DFT results

Crystal, System, Method, Remark, Log10 of the uptake rate on Cu(111) over that on H-terminated SiC (150 °C), Log10 of the uptake rate on Cu(111) over that on H-terminated SiC (250 °C)
"bare Cu(111) versus 4H-SiC(0001), with one H on each top Si atom", "initial uptake of tetrakis(tert-butoxo)hafnium with no inhibitor, precursor at 10 Pa", transition-state theory on r²SCAN+rVV10 (no better than guessing on published processes), "this method missed its lab check on sticking probabilities; first steps on ideal surfaces, not a film's selectivity; this approach missed its lab check on selectivity; uptake on H-terminated SiC is rough", 30.2, 25.4